DFT results

Compound & Symmetry & Case & Theory & Remark & Result \\
\hline
Mg1 S2 Te2 Zn3 & #5 & uniaxial strain ∥ [100]: +1.6%, transverse dimensions constant & PBEsol & without LO-TO splitting & maximum zone-center phonon frequency (no LO-TO splitting) 341 cm-1 \\
Br4 Rb2 Se1 & #139 & +2% isotropic strain within the (110) plane & DD-RSH-CAM & - & calculated minimum direct energy gap 4.482 eV \\
Ga4 N1 P3 & #160 & - & PBEsol & - & wavenumber of the lowest-lying optical phonon at the Brillouin zone centre (negative if imaginary) 63.52 cm-1 \\
Ca1 Mg1 O4 Sr2 & #119 & - & r²SCAN & - & direction-averaged hole mass mh (harmonic mean) 1.138 m_e; maximum phonon frequency at Γ (simulation cell) 429.6 cm-1 \\
NbPtCu & P-6m2 & - & HSE06 & - & ΘD (elastic) 324.8 K \\
Au1 Pt1 Rh1 Zr1 & #47 & - & r²SCAN & - & theoretical density 14.86 g/cm3; mean NN distance 2.794 Å; unit-cell parameter a 3.845 Å; b-axis length 4.056 Å; c-axis lattice parameter 4.200 Å; ⟨d⟩ from the Zr site to its 12 NNs 2.854 Å \\
Ag2 Al3 Ga3 & #155 & - & PBEsol & - & ΔEf 0.03 eV per atom \\
dicalcium pyrophosphate & #12 & - & PBEsol & - & bulk modulus K 96 GPa \\